DFT results

Crystal, Space group, System, Method, Remark, Result
individual Co atom on the (100) surface of Ni, -, -, r2SCAN+rVV10, this method missed its lab check on metal adatoms, Eb of the adatom relative to the free atom (negative = bound) -4.241 eV
Os2Al3, I4/mmm, "free-standing 1.06 nm diameter [100] nanowire, 20 atoms per repeat, as Al12Os8", PBEsol on rescaled r2SCAN geometries, functionals differ widely on its moments, largest local magnetic moment on any atom 0.34 μ_B; lowest site magnetic moment (largest moment taken as positive) 0.00 μ_B; net magnetic moment per 20-atom cell (sum of atomic moments) 0.59 μ_B
H2 adsorbed on Si-terminated IrSi(011) (axes b < a < c) precovered with 8.9 Cl per nm², -, periodic surface cell of 1.57 square nanometres, r2SCAN+rVV10//rev-vdW-DF2, the same calculation in rev-vdW-DF2 missed its lab check on clean surfaces, adsorption energy (negative values indicate binding) -0.26 eV
elementary step CH2CCH2O* + * → CH2CCH2* + O* on Co(0001), -, -, harmonic transition-state theory on RPBE//rev-vdW-DF2, -, log10 kf(200 °C) in s⁻¹ 8.1; log10 kf(300 °C) in s⁻¹ 8.9; log10 kf(400 °C) in s⁻¹ 9.5
Ni2Si, #62, "Sc incorporated on the Ni sublattice, most stable of the symmetry-inequivalent sites, chemical-potential limits from the pure elements or the onset of spontaneous vacancies, other compounds neglected", optB86b-vdW on r2SCAN geometries, not checked against measurements, "Sc impurity formation energy in the Ni-rich limit, referenced to bulk Sc 0.33 eV; Sc impurity formation energy in the Si-rich limit, referenced to bulk Sc -0.47 eV"
amorphous InZnO_x (In/Zn = 2/1), -, "O atom (bonded to 3 In; 3.34 Å from the defect) at an O vacancy with one H 3.3 Å away (charge -1; as H on metal; the missing O was bonded to 3 In and 1 Zn; the metals nearest to the vacant site are In at 1.8 Å, In at 1.9 Å, In at 2.0 Å, In at 3.4 Å and In at 3.5 Å)", r²SCAN, "not checked against measurements; a learned potential made the glass; metals trap two of the electrons, and in HSE06 such forms are almost never as stable as charge +1; without the cell's charged background, about 0.2 eV higher per unit of positive charge; with the core hole its sign may differ", "O 1s binding energy shift without final-state effects, relative to the O average in the defect-free film -0.72 eV; O 1s binding energy shift without final-state effects, relative to the same atom in the absence of the defect -0.20 eV"
monoclinic HfO2, P21/c, "Lu on Hf's site next to W on Hf's site, charge -1, spin 1, about C1 symmetry, nucleus: W with 7 O at 1.99 to 2.19 Å, part of the defect and with the most spin", DD-PBE0 on HSE06 geometries, "transition-metal guests' couplings missed their lab check; the orbital term is left out, and may be large; the isotropic part lacks core polarization", dipolar hyperfine constant T(¹⁸³W) (A∥ = A_iso + 2T) 10.1 MHz
B diffusion along the Σ13 (31-40)[0001] symmetric tilt grain boundary in hcp Ru, -, -, r²SCAN, this method missed its lab check, "Q ∥ [0001] (incl. any defect formation) 1.13 eV; Q ∥ [5-720] (incl. any defect formation) 2.30 eV; minimum activation energy over directions, referenced to bulk diffusion -0.62 eV; ΔQ + E_seg for the direction of lowest activation energy, with ΔQ = Qgb − Q_bulk -2.43 eV"